Calculations on interstitial H (charge 0; as H on metal; nearest metals Zn at 1.7 Å, Zn at 1.8 Å, In at 2.8 Å, Zn at 2.9 Å and Zn at 3.3 Å) in amorphous In-Zn mixed oxide with a molar In-to-Zn ratio of 1:2 with HSE06 on r2SCAN geometries (remark: not checked against measurements; a learned potential made the glass; the structure isn't a minimum in HSE06; this form is never the stable one in HSE06) yield a standard deviation of the whole ESR pattern from In, Ga and H hyperfine splittings of 14.4 mT, a standard deviation of the whole ESR pattern from In, Ga and H hyperfine splittings (without the nucleus that adds most) of 9.0 mT and a participation ratio of the spin (as a share of a cell of about 160 atoms) of 0.036.

With r2SCAN + a Boltzmann size-effect model, we obtain for half-Heusler MgNiBi (orientation-averaged, single crystal, diffuse surface scattering (p = 0)) (remark: not checked against measurements; its bulk resistivity comes from a calculation that missed its lab check) a thin-film resistivity at 295 K (5 nm thick) of 20.5 μΩ cm, a thin-film resistivity at 295 K (10 nm thick) of 15.3 μΩ cm, a thin-film resistivity at 295 K (20 nm thick) of 12.6 μΩ cm and a thin-film resistivity at 295 K (50 nm thick) of 10.9 μΩ cm.

Calculations on the SiI3CH3* → SiI2CH3* + I* step on the Si-terminated PtSi(011) slab (axes b < a < c) with optB88-vdW//rev-vdW-DF2 (remark: not checked against measurements) yield a reaction energy (each species adsorbed separately) of -1.55 eV.

With GGA-PBEsol, we obtain for orthorhombic La2Ni2Zn [Immm, No. 71] (crystal structure from r²SCAN, cell edges a, b, c in order of increasing length) a ballistic conductance per area (across the (001) plane) of 0.385 ×10¹⁵ S/m², a ballistic conductance per area (across the (100) plane) of 0.558 ×10¹⁵ S/m², a ballistic conductance per area (across the (010) plane) of 0.518 ×10¹⁵ S/m², a ballistic conductance per area (across the (110) plane) of 0.534 ×10¹⁵ S/m², a ballistic conductance per area (across the (101) plane) of 0.531 ×10¹⁵ S/m² and a ballistic conductance per area (across the (011) plane) of 0.498 ×10¹⁵ S/m².

Calculations on an Al atom (bonded to 5 O at 1.82 to 2.06 Å; 2.3 Å from the defect's centre; 5.5 Å into the amorphous Al2O3 from the interface) at an O vacancy (charge +2; 4.2 Å into the amorphous Al2O3 from the interface) in a stack of a-Al2O3/a-In3GaZn2O8 stack with r2SCAN ΔSCF on HSE06 geometries (remark: atoms' shifts narrowly missed their lab check; one small model of the interface; includes a wider rearrangement of the stack; the frozen core made Al's shifts 12% off in test molecules) yield a core-level Al 2p binding-energy shift (relative to the mean line inside the amorphous Al2O3 without the defect) of 0.93 eV.

Calculations on an O atom (neighbours Zn at 1.96 Å (which has 4 O), In at 2.12 Å (4 O), In at 2.19 Å (6 O), In at 2.56 Å (6 O); 2.78 Å from the defect) at an O vacancy holding one H (charge +1; as H on metal; the missing O was bonded to 3 In; nearest metals In at 1.8 Å, In at 2.1 Å, In at 3.5 Å, In at 3.6 Å and In at 3.6 Å) in amorphous In-Zn mixed oxide with a molar In-to-Zn ratio of 2:1 with HSE06 on r2SCAN geometries (remark: such values missed their lab check; a learned potential made the glass; includes a lasting rearrangement of the glass) yield a quadrupole coupling C_Q of ¹⁷O of -3.05 MHz and a field-gradient asymmetry η of 0.24.

Calculations on a Ru substitutional on Al in hexagonal Ti2AlC [P6_3/mmc, No. 194] with PBEsol on r2SCAN geometries (remark: not checked against measurements) yield a solution energy (against bulk Ru and bulk Al) of 1.49 eV.

With r2SCAN with semicore states, we obtain for a Zn atom (bonded to 4 O at 1.90 to 2.07 Å) in amorphous 1:1:4 indium-gallium-zinc oxide (undefected host, quenched structure no. 3) (remark: such values missed their lab check; a learned potential made the glass; the sign means little, as η is near 1) a quadrupole coupling C_Q of ⁶⁷Zn of -23.0 MHz.

Calculations on HfCl4 adsorbed on a full inhibitor layer of butylphosphonic acid (bound by BuPO3H2 + OH* → PC4H10O3* + H2O; 5.4 per nm²) on amorphous Al2O3 with 7.2 OH per nm² (1.11 nm² cell) with HSE06-D3(BJ)//r2SCAN+rVV10 (remark: not checked against measurements; one patch of a glass that a learned potential made; the reference layer relaxed to a lower form; the slab has a lower form) yield a molecular adsorption energy (negative if bound) of -0.49 eV.

With harmonic transition-state theory on optB88-vdW//rev-vdW-DF2, we obtain for Ru(acac)3 → Ru(acac)2 + acac (reactant and products adsorbed on Ru(0001)) (acac: acetylacetonate) (remark: the same calculation in rev-vdW-DF2 missed its lab check on barriers; an adsorbed state has a lower form, perhaps behind a barrier; DFT didn't follow the whole path) a log10 of the forward rate constant in s⁻¹ (200 °C) of 9.9, a log10 of the forward rate constant in s⁻¹ (300 °C) of 10.4 and a log10 of the forward rate constant in s⁻¹ (400 °C) of 10.7.

With r2SCAN with semicore states, we obtain for an O atom (bonded to 2 Ga and 1 Zn at 1.86 to 2.02 Å) in amorphous InGaZnO4 of low density (5.24 g/cm³) (defect-free, quenched sample 4) (remark: such values missed their lab check; a learned potential made the glass) a quadrupole coupling C_Q of ¹⁷O of 5.00 MHz.

With LAK on r2SCAN geometries, we obtain for an O atom (neighbours Zn at 1.99 Å (which has 3 O), Zn at 2.12 Å (5 O), Zn at 2.15 Å (4 O), Zn at 2.21 Å (4 O), In at 2.25 Å (6 O); 2.54 Å from the defect) at an O vacancy (charge +1; the missing O was bonded to 4 Zn; nearest metals Zn at 1.8 Å, Zn at 1.9 Å, Zn at 2.0 Å, Zn at 2.5 Å and Zn at 3.2 Å) in amorphous In-Zn oxide (In:Zn = 1:5) (remark: a learned potential made the glass; this form is never the stable one in HSE06) a net s spin on the atom (in its PAW sphere) of 0.003 electrons and a net p spin on the atom (in its PAW sphere) of 0.039 electrons.

With optB88-vdW on rev-vdW-DF2 geometries, we obtain for an ordered monolayer of the thiol C12H26S (R-SH → RS* + ½ H2, R = dodecyl) on bare Ir(111) substrate (Γ = 5.24 molecules nm⁻², 1/cell) (remark: this kind of calculation missed its lab check; such changes were mostly too negative; noisy by about 0.05 eV) a change in work function on coating of -2.32 eV.

Calculations on the etch step (*Ge)2(*GeCl)SiCl → the surface without it + SiCl2(g) (SiCl2 leaving, with its neighbour's Cl; Ge in place of three of the site's Si neighbours) on Si(100)-(2×1):Cl with one Cl on each dimer atom (1.18 nm² supercell) with rev-vdW-DF2//r2SCAN+rVV10 (remark: not checked against measurements; for the first to leave a perfect terrace) yield a reaction energy (to the adsorbed products, before desorption) of 2.96 eV.

Calculations on solid Ir(hfac)(C2H4)2 (molecular crystal, space group Pnma, 4 formula units per primitive cell, hypothetical packing copied from the Rh analogue) with rev-vdW-DF2 (remark: this method missed its lab check on differences between like compounds; this functional's sublimation energies depend on the pseudopotentials) yield a static sublimation energy (no vibrations) of 93.4 kJ/mol, a sublimation enthalpy at 298 K (estimated as the static energy minus 2RT) of 88.4 kJ/mol, an energy to separate the crystal into unrelaxed molecules of 95.0 kJ/mol and an energy change of a free molecule on relaxing from its shape in the crystal of -1.7 kJ/mol.

With HSE, we obtain for H interstitial close to the Si(001)/Si4O5N2 interface (Δz = 0.9 Å into Si from interface 2, 1 N bonded in the +1 state, 1 Si in the -1 state) (remark: one site in one model; a metastable level; its depth differs with its charge; this method missed its lab check) a transition level above valence band of Si (0/-1) of 0.67 eV, a transition level below conduction band of Si (0/-1) of 0.46 eV, a transition level above valence band of amorphous Si4O5N2 (0/-1) of 2.88 eV and a transition level below conduction band of amorphous Si4O5N2 (0/-1) of 3.13 eV.